| formula | symmetry | system | method | calculated band gap [eV] | experimental value |
|---|---|---|---|---|---|
| CaTa2O6 (calcium tantalum oxide) | P4/mmm | lattice fixed to that of SrTa2O6 | r2SCAN0 | 4.57 | unstrained CaTa2O6 (phase not stated): band gap = 4.0 eV |
| half-Heusler TiPtGe | F-43m | - | LDA | 0.86 | - |
| AlIn2P2Sb | P-3m1 | - | HSE | 0.00 | - |
| Ru-Co-Pt-Cu compound Ru2CoPt4Cu | P4/mmm | biaxially strained by -0.5% in the (001) plane | HSE | 0.00 | - |
| 3R-MoS2 | - | +6.75% shear, axes [11-20] and [0001] | rev-vdW-DF2 | 0.82 | - |
| ScAg5 | C2/m | - | HSE | 0.00 | - |
| CsRbPb2Br6 (cesium rubidium lead bromide) | P4/mmm | +3.6% shear, axes [110] and [001] | revTPSS | 1.78 | - |
| Hf4ZrTi3O4 (hafnium zirconium titanium oxide) | Cm | biaxially strained by -0.8% in the (010) plane | r²SCAN | 0.00 | - |
| BeHg3Te4 (beryllium mercury telluride) | I-42m | - | HSE | 0.82 | - |
| Sc2Si4O11 | P-1 | external pressure of 1.5 GPa | DD-RSH-CAM | 8.59 | - |
| AgSnSb (silver tin antimonide) | P3m1 | biaxially strained by +0.5% in the (0001) plane | HSE | 0.00 | - |
| SiC | P3m1 | biaxially strained by -2% in the (11-20) plane | MGGAC | 2.24 | unstrained SiC (4H, P63mc): band gap = 3.1 eV (298 K) |